DFT results

We ran PBEsol on a (111)-oriented surface of LiPtAl₂ intermetallic (Fm-3m) and found that its work function is 3.38 eV.
When the gadolinium rhenium manganese boride Gd₂ReMnB₄ (P2₁/m) is calculated with r2SCAN, the volume is 12.8 Å³/atom.
When the cadmium antimonide CdSb₂ (I4₁22) (temperature: 600, bands: hse06, carriers: holes, doping: 19) is calculated with AMSET without the carriers' screening of phonons (r²SCAN's bands fitted to HSE06's, with spin-orbit coupling), the rate at which polar phonons scatter holes in the pure crystal at 600 K is 69.5 per ps and the Seebeck coefficient with 10¹⁹ holes per cm³ at 600 K by AMSET is 417 μV/K.
We ran r²SCAN+rVV10 on the copper tungsten sulfide Cu₂WS₄ (P-42c) and found that its density is 4.74 g/cm³, its energy above competing phases is 47 meV/atom and its cohesive energy is 4.65 eV/atom.